Computed values

Formula; Case; Theory; Remark; ¹⁷O quadrupolar coupling constant C_Q [MHz]; Asymmetry parameter η of the electric field gradient tensor
glassy InGaZnO₄; "O atom (bonded to 1 In, 2 Ga and 1 Zn; 3.84 Å from the defect) at an O vacancy (charge +2; the missing O was bonded to 1 In, 1 Ga and 1 Zn; nearest metals In at 2.1 Å, Ga at 2.3 Å, Zn at 2.4 Å, In at 3.0 Å and In at 3.4 Å)"; r2SCAN; "such values missed their lab check; a learned potential made the glass"; -2.51; 0.46